HSE06 on r2SCAN+rVV10 geometries predicts that ZnO, layered hexagonal, buckling suppressed by constraint, Ga dopant on 12.5% and compensating V_cation on 6.25% of cation sites (zero pressure, one Zn₃₉Ga₆O₄₈ SQS) (remark: not checked against measurements) has an energy relative to the wurtzite phase of 87.1 meV per formula unit.

r2SCAN on HSE06 geometries gives the (Zr_{Hf}–V_{O}) defect complex in monoclinic HfO₂ (P2₁/c) (charge -1, spin 1/2, on the O site with 4 Hf at a mean 2.20 Å, about C1 symmetry, nucleus: Zr with 6 O at 2.12 to 2.28 Å, part of the defect and with the most spin) (remark: not checked against measurements) a quadrupole coupling eQVzz/h of ⁹¹Zr of -25.0 MHz.

DD-r2SCAN predicts that Y_{Sn} in rutile O₂Sn (P4₂/mnm) (net spin moment: 1 μB for charge 0, 0 μB for charge -1) (remark: from an extrapolated curve; such values missed their lab check) has a relaxation energy (charge 0, from the geometry of charge -1) of 1.21 eV and a Huang Rhys factor (charge 0, from the geometry of charge -1) of 39.

r2SCAN+rVV10//rev-vdW-DF2 gives the reaction HCOOH* → CHOH* + O* on Mo(321) precovered with 3.0 (CH3)3CN per nm² (1.67 nm² cell) (remark: not checked against measurements; the layer rearranges into a lower form than its reference; the layer has a lower arrangement that the search missed; the search may have missed a lower arrangement of the layer) a reaction energy (each species adsorbed separately) of -1.22 eV.